Simulation summary

DFT (r2SCAN) run on Sc3MgPt2 in P4/mmm finished: PDOS(EF) of scandium 3d orbitals per eV per atom of Sc = 0.66, PDOS(EF) of platinum 5d orbitals per eV per atom of Pt = 0.20